- adsorbed Ta monomer on compressively strained Pt(111) (1.5%, biaxial): r²SCAN+rVV10 (remark: the program warned about an electronic state) shortest adatom–Pt bond length at the global-minimum site 2.36 Å, vertical adatom height in the most favourable adsorption site, referenced to the clean surface's outermost atom 1.76 Å, q<sub>Bader</sub> at the most stable adsorption site 1.43 e, adatom local spin magnetic moment, magnitude, by Hirshfeld analysis at the energetically most favourable site 0.00 μ_B, hcp−fcc hollow-site energy difference 0.038 eV